DFT results

compound & space group & case & method & remark & result \\
\hline
CaF2 & Fm-3m & vacancy of Ca, in its lowest form at each charge & r2SCAN & the supercell may bias an open shell's anisotropy; not checked against measurements & slope of the formation energy with tensile biaxial strain in the (001) plane (charge -1, Fermi level at the valence band top, minimum over orientations) -130 meV/%; slope of the formation energy with tensile biaxial strain in the (001) plane (charge -1, Fermi level at the valence band top, maximum over orientations) -49 meV/%; slope of the formation energy with tensile strain under uniaxial stress along [110] (charge -1, Fermi level at the valence band top, minimum over orientations) -37 meV/%; slope of the formation energy with tensile strain under uniaxial stress along [110] (charge -1, Fermi level at the valence band top, maximum over orientations) -12 meV/% \\
Y$_{2}$Ni$_{2}$In & P4/mbm & r2SCAN structure & r2SCAN & - & ballistic conductance per area (across the (001) plane) 0.508 ×10¹⁵ S/m²; ballistic conductance per area (across the (100) plane) 0.411 ×10¹⁵ S/m²; ballistic conductance per area (across the (110) plane) 0.452 ×10¹⁵ S/m²; ballistic conductance per area (across the (101) plane) 0.523 ×10¹⁵ S/m²; ballistic conductance per area (across the (111) plane) 0.536 ×10¹⁵ S/m² \\
the transition state of the gas-phase oxidative addition CoCp(CO) + HI → CoHCpI(CO) & - & triplet path & ωB97X-D3(BJ) & - & I-H distance (breaking bond) 2.12 Å; I-H Mayer bond order (breaking bond) 0.23; Co-I distance (forming bond) 2.54 Å; Co-I Mayer bond order (forming bond) 0.88; Co-H distance (forming bond) 1.50 Å; Co-H Mayer bond order (forming bond) 0.62 \\
coherent, periodic (111) multilayer of perovskite-phase SrTiO$_{3}$ and CaTiO$_{3}$ & - & 1 and 3 cation planes in turn, stress-free, space group P21, pseudocubic axes a ≤ b ≤ c, single domain at 0 K and fixed strain & r2SCAN+rVV10 with PBEsol's Born charges and ε∞ & this method missed its lab check; functionals disagree on how polar it is; the cell is polar, so this may be a frozen ferroelectric's response; omits the quantum motion that keeps real SrTiO3 non-polar & permittivity between fields of ±1 MV/cm (normal to the layers) 236; polarization induced by 1 MV/cm (normal to the layers) 20.80 μC/cm²; energy density stored at 1 MV/cm (normal to the layers) 7.83 J/cm³ \\
wurtzite AlN with Zn on 16.7% of the cation sites and Hf on 16.7% of the cation sites & - & (0001) film at +3% biaxial strain, one quasi-random Al32Zn8Hf8N48 cell, single domain & PBEsol & the same calculation in r2SCAN+rVV10 missed its lab check & piezoelectric constant d33,f of a clamped film (along its normal) 18.17 pm/V \\
zinc-blende GaP & - & Mg incorporated on the Ga sublattice, charge -1, no free-carrier scattering, 1e20 defects/cm³ & PBEsol (partly with r2SCAN force constants) + T-matrix and Boltzmann transport & the same calculation in r2SCAN missed its lab check on dopants that give free carriers & lattice thermal conductivity at 300 K (with only the defect's mass change) 70.5 W/(m K) \\
one H2O molecule on free-standing monolayer 1H-WS2 with two S vacancies, one in each face and as close as they can be & - & in its physisorption well & r2SCAN+rVV10 & the molecule can also react with the sheet & distance of its centre of mass from the sheet's mid-plane 3.62 Å; lateral distance of its centre of mass from the defect's centre 0.13 Å; angle between the line from the molecule's O to the mean of its H and the normal that points away from the sheet 111 degrees; Bader charge of the molecule -0.04 e; shortest distance from the molecule's H to the sheet's W 3.12 Å; longest O-H bond length in the molecule 0.969 Å \\
C$_{2}$H$_{5}$* → CH$_{3}$* + CH$_{2}$* on Ir(211) & - & - & harmonic transition-state theory on r2SCAN+rVV10//rev-vdW-DF2 & the same calculation in rev-vdW-DF2 missed its lab check on barriers & log10 of the forward rate constant in s⁻¹ (200 °C) 2.5; log10 of the forward rate constant in s⁻¹ (300 °C) 4.4; log10 of the forward rate constant in s⁻¹ (400 °C) 5.7; log10 of the backward rate constant in s⁻¹ (300 °C, per site at unit coverages) -1.2 \\
Me-amd adsorbed on Ru(0001) precovered with 9.8 O per nm² & - & 1.02 nm² cell, Me-amd: N,N'-dimethylacetamidinate & optB88-vdW//rev-vdW-DF2 & the same calculation in rev-vdW-DF2 missed its lab check on clean surfaces & formation energy (against CH4(g), NH3(g) and H2(g)) 2.84 eV; change in adsorption energy from the clean surface (positive if weaker) 0.36 eV \\
amorphous indium-zinc oxide (1:1 In:Zn) & - & In atom (bonded to 6 O; 3.83 Å from the defect) at an O vacancy holding one H (charge +1; as H on metal; the missing O was bonded to 2 In and 1 Zn; nearest metals Zn at 1.9 Å, In at 1.9 Å, In at 2.1 Å, Zn at 3.4 Å and Zn at 3.5 Å) & r2SCAN & such values missed their lab check, which had only other elements; a learned potential made the glass & quadrupole coupling C_Q of ¹¹⁵In -149 MHz; field-gradient asymmetry η 0.89 \\
sinoite (Si$_{2}$N$_{2}$O) & - & Si vacancy, charge -4 & r2SCAN & - & Bader charge of Si (one atom 4.0 Å from the defect's centre) 3.11 e; Bader charge of Si (one atom 4.2 Å from the defect's centre) 3.10 e; Bader charge of Si (one atom 4.5 Å from the defect's centre) 3.11 e \\
clean (100) facet of the cubic polymorph of TaN (distorted structure) & - & C atom (in C4F2; bonded to F and 2 C) of reacted hexafluorobutadiene (split into C4F2 (on N and Ta) and 4 × F (on Ta)), coverage 0.65 per nm² & r2SCAN on r2SCAN+rVV10 geometries & the thin slab distorts; the surface is metastable, as it has a lower form; other products may be lower & Bader charge of C (ground state) 0.53 e; Bader charge of C (with the core hole, counting its charge) -0.51 e; adsorbate's gain of Bader electrons with the core hole (which overstates the charge transfer) 1.00 \\
InGaZnO$_{4}$ & P2/m & Zn vacancy, with its cations ordered, net spin 1 μB at charge -1 and 0 μB at charge -2 & r2SCAN & one charge is never the lowest (negative U); such values missed their lab check & effective phonon energy (charge -1, along the -1/-2 configuration coordinate) 30 meV; relaxation energy (charge -2, from the geometry of charge -1) 0.40 eV; Huang Rhys factor (charge -2, from the geometry of charge -1) 7.9; effective phonon energy (charge -2, along the -1/-2 configuration coordinate) 34 meV; emission width at 0 K (electron capture at charge -1) 0.36 eV \\
wurtzite ZnO & - & S–Ag complex (S$_{O}$–Ag$_{Zn}$), charge -1, atom: S with 3 Zn at 2.22 to 2.23 Å and 1 Ag at 2.45 Å, part of the defect & r2SCAN ΔSCF & such values missed their lab check, which had only other elements & core-level S 2p binding-energy shift (relative to S on O's site at charge 0) -0.69 eV; initial-state part of the S 2p shift (relative to S on O's site at charge 0) -0.58 eV; final-state (screening) part of the S 2p shift (relative to S on O's site at charge 0) -0.11 eV \\
zinc-blende InP & - & Co incorporated on the In sublattice, charge -1, 3 unpaired electrons, no free-carrier scattering, 1e20 defects/cm³ & HSE06 (partly with r2SCAN force constants) + T-matrix and Boltzmann transport & the same calculation in r2SCAN missed its lab check on dopants that give free carriers; the defect's scattering is probably a little low; leaves out scattering by the defect's spin or reorientation & mean phonon-defect scattering rate (0.5 THz) 0.022 ns⁻¹; mean phonon-defect scattering rate (1 THz) 0.43 ns⁻¹; mean phonon-defect scattering rate (1.5 THz) 3.0 ns⁻¹; mean phonon-defect scattering rate (2 THz) 19 ns⁻¹; mean phonon-defect scattering rate (3 THz) 73 ns⁻¹ \\
amorphous In-Ga-Zn oxide (In:Ga:Zn = 2:1:2) & - & In atom (bonded to 5 O; 3.50 Å from the defect) at an O vacancy holding one H (charge +1; as H on metal; the missing O was bonded to 2 In, 1 Ga and 1 Zn; nearest metals Zn at 1.9 Å, In at 2.2 Å, Ga at 2.4 Å, In at 2.6 Å and Zn at 3.1 Å) & r2SCAN & such values missed their lab check, which had only other elements; a learned potential made the glass & quadrupole coupling C_Q of ¹¹⁵In 293 MHz; field-gradient asymmetry η 0.45 \\
amorphous multicomponent oxide with In, Ga and Zn cations in a mole ratio of 1:1:4 & - & Zn atom (bonded to 4 O; 2.45 Å from the defect) at interstitial H (charge +1; as a hydroxyl; nearest metals Zn at 2.5 Å, Zn at 2.5 Å, In at 2.6 Å, Zn at 2.7 Å and In at 2.7 Å) & HSE06 on r2SCAN geometries & such values missed their lab check; a learned potential made the glass; includes a lasting rearrangement of the glass & quadrupole coupling C_Q of ⁶⁷Zn -16.2 MHz \\
scission of CH$_{2}$CHCH* into CHCHCH* and H* on the (011) face of IrSi terminated by Si (axes b < a < c) & - & - & optB88-vdW//rev-vdW-DF2 & the same calculation in rev-vdW-DF2 missed its lab check & activation barrier from the adsorbed reactant 0.81 eV \\
transition state of the gas-phase oxidative addition Rh(C2H4)Cp + H2 → RhH2(C2H4)Cp & - & singlet path, step 2 of 2 & ωB97X-D3(BJ) & - & H-H distance (bond that the reaction breaks) 0.83 Å; H-H Mayer bond order (bond that the reaction breaks) 0.70; Rh-H distance (bond that the reaction forms) 1.73 Å \\
normal Si-Si linkage near the interface of Si-lattice-matched strained Si$_{0.75}$Ge$_{0.25}$(001) with SiO$_{2}$ & - & 1.6 Å into the Si0.75Ge0.25 from interface 1, total charge 0, reaction: Si-Si + NH3 → Si-NH2 + H-Si & HSE06 & one path at one site in one model; the bonds that change differ from those named; the start differs between HSE06 and r2SCAN; not checked against measurements & energy of the initial state relative to the neutral site alone and NH3 in the gas 0.38 eV \\
a single Al adatom on Si(100)-(2×1), with one H on each dimer atom & - & including any reaction with the surface & r2SCAN+rVV10 & this method missed its lab check; it reacts with the surface, and a lower structure may well be missing & binding energy against the free atom (positive if bound) 1.24 eV \\
Al$_{3}$Ni & Pnma & 0.2 at.% excess Ni & RPBE + dilute-defect thermodynamics & the same calculation in r2SCAN missed its lab check on diffusion in compounds; a lower path may exist & effective activation energy at 300 °C of diffusion by the Ni vacancy, formation plus migration (along c) 4.08 eV; effective activation energy at 300 °C of diffusion by the Al antisite-vacancy pair, formation plus migration (along c) 6.62 eV; effective activation energy at 300 °C of diffusion by the Ni antisite-vacancy pair, formation plus migration (along c) 1.99 eV \\
Pt cluster of 2 atoms on the hydroxylated α-Al$_{2}$O$_{3}$(0001) surface, with 15.3 bridging OH per nm² & - & lowest flat-lying form & r2SCAN+rVV10 & - & shortest Pt-Pt distance within the cluster 2.44 Å; shortest distance to a surface O atom 2.10 Å; net Bader charge on the cluster -0.17 e; net Hirshfeld spin moment on the cluster 1.8 μB; adhesion energy against the free cluster frozen in this shape (positive if bound) 1.49 eV \\
α-quartz SiO$_{2}$ & P3$_{2}$21 & F–B complex (F$_{O}$–B$_{Si}$), charge 0, C1 symmetry & PBEsol at r2SCAN's lattice & - & mean distance from B to 3 O neighbours (for the defect's B) 1.374 Å; bond length F-Si (at the defect) 1.591 Å \\
ferroelectric orthorhombic (Pca2_1) Hf$_{0.25}$Zr$_{0.75}$O$_{2}$ with 6.25% uncompensated oxygen vacancies (per O site) & - & stress-free, one quasi-random Zr24Hf8O60 cell, single domain, axis 1 the long one and 3 along the polarization as counted from fluorite & r2SCAN & not checked against measurements & elastic constant C44 84 GPa; elastic constant C55 85 GPa; elastic constant C66 122 GPa \\
gas-phase negative ion formation via e⁻ + SiO$_{2}$ → SiO + O⁻ & - & - & B2GP-PLYP-D3(BJ)//ωB97X-D3(BJ) & not checked against measurements & thermochemical threshold energy at 0 K 2.99 eV \\
wurtzite GaN with Mg on 4.17% of the cation sites and Sn on 4.17% of the cation sites & - & stress-free, one quasi-random Ga44Mg2Sn2N48 cell, single domain & HSE06 & the same calculation in r2SCAN+rVV10 missed its lab check & piezoelectric constant d33 3.0 pm/V; piezoelectric constant d31 -1.5 pm/V; piezoelectric constant d15 -3.2 pm/V; piezoelectric constant d33,f of a clamped film (along c) 2.21 pm/V \\
β-Si3N4(0001) with 6.0 NH2 and 6.0 NH per nm² & - & band of the N-H stretch of weakly hydrogen-bonded NH bonded to two Si (one mode per cell) at the reacting site after the step N-MoF5* + NH3 → N-MoF4(NH2)* + HF (earlier: MoF6 binds at N-H and loses F as HF; one surface proton had also moved), 1.5 nm² cell & PBEsol & the product may have lower forms & mean length of the stretching bonds 1.029 Å \\
one Mg atom on free-standing graphene with a four-atom hole (one C and its three neighbours) whose 6 rim atoms each carry one H & - & - & HSE06+rVV10 on r2SCAN+rVV10 geometries & the same calculation in r2SCAN+rVV10 missed its lab check & binding energy (at its deepest site, against the free atom, positive if bound) 0.39 eV; energy relative to the free atom (at the transition state for passing through) 0.69 eV; energy relative to an adatom on the pristine sheet (at its deepest site) -0.22 eV; energy relative to an adatom on the pristine sheet (at the transition state for passing through) 0.86 eV \\
single gas-phase pair of neutral B and Ta atoms & - & lowest electronic state found, spin-unrestricted & scalar-relativistic PBE0 & unlike r2SCAN's & net number of unpaired spins (0.25 Å apart) 2; net number of unpaired spins (0.3 Å apart) 2; net number of unpaired spins (0.35 Å apart) 2; net number of unpaired spins (0.7 Å apart) 2; net number of unpaired spins (0.8 Å apart) 2; net number of unpaired spins (1.3 Å apart) 0.00 \\
H⁻ + OsH$_{3}$⁺ ion-pair channel of gas-phase OsH$_{4}$ under electron impact & - & - & B2GP-PLYP-D3(BJ)//ωB97X-D3(BJ) & not checked against measurements & thermochemical threshold energy at 0 K 10.83 eV \\
gaseous Co(CO)4⁺ & - & triplet, cation of: tetracarbonylcobalt & ωB97M-V//ωB97X-D3(BJ) & a ground state's spin is unsure & electronic energy of the singlet relative to the triplet 0.43 eV \\